First-principles data

* reaction SOBr(g) → SO(g) + Br(g): ωB97M-V//ωB97X-D3(BJ) (remark: not checked against measurements) bond dissociation energy at 0 K 1.73 eV
* reaction BF2(OH2)(g) → BF(OH2)(g) + F(g): B2GP-PLYP-D3(BJ)//ωB97X-D3(BJ) (remark: not checked against measurements; a ligand is only loosely held, with no true bond) bond dissociation energy at 0 K 5.06 eV
* gas-phase dissociation Ti(iPr)Cl3 → TiCl3 + iPr: ωB97M-V//ωB97X-D3(BJ) (remark: not checked against measurements) bond dissociation energy at 0 K 1.88 eV
* gas-phase dissociation InMe(NEtMe) → InMe + NEtMe: PBE0-D3(BJ)//ωB97X-D3(BJ) (remark: not checked against measurements) bond dissociation energy at 0 K 1.02 eV
* gas-phase dissociation SiCpH3 → SiH3 + Cp: PBE0-D3(BJ)//ωB97X-D3(BJ) (remark: not checked against measurements) bond dissociation energy at 0 K 2.86 eV
* the gas-phase dissociation GaMe2(NH2) → GaMe2 + NH2: B2GP-PLYP-D3(BJ)//ωB97X-D3(BJ) (remark: not checked against measurements) bond dissociation energy at 0 K 3.99 eV
* reaction InH3(AsH3)(g) → InH2(AsH3)(g) + H(g): r2SCAN-D4//ωB97X-D3(BJ) (remark: not checked against measurements) bond dissociation energy at 0 K 2.97 eV
* gas-phase dissociation AlH(NMe3) → AlH + NMe3: ωB97M-V//ωB97X-D3(BJ) (remark: not checked against measurements) bond dissociation energy at 0 K 0.67 eV